Calculated properties

Within r2SCAN meta-GGA, a substitutional yttrium impurity at the hafnium site in cobalt hafnium silicide (Co2HfSi2) (I4/mmm) (1 in 5) is found to have an a of 3.731 Å, a cell parameter along the c axis of 9.562 Å, an average distance from the dopant site to its 16 nearest neighbors of 2.975 Å and a relative change in volume per atom of 1.888 %.

In substituting for Mg (10-fold site) in SrMg5Zn2 (Immm) (1 in 15) was studied in HSE06 hybrid DFT, where its average DOS within approximately ±0.4 eV of the Fermi level equals 0.404 states/eV per atom.